{"formula": "Pt(001) on Sc2O3(110) (bixbyite structure)", "xc": "r2SCAN+rVV10", "interfacial distance [angstrom]": 2.08}
{"formula": "Pb(111) deposited on LaAlO3(11−20)", "xc": "r2SCAN+rVV10", "interfacial distance [angstrom]": 2.51}
{"formula": "In(101) deposited on tetragonal zirconia-structured ZrO2(101)", "xc": "r2SCAN+rVV10", "interfacial distance [angstrom]": 2.44}
{"formula": "Zn(0001) deposited on LaScO3(010)", "xc": "r2SCAN+rVV10", "interfacial distance [angstrom]": 2.07}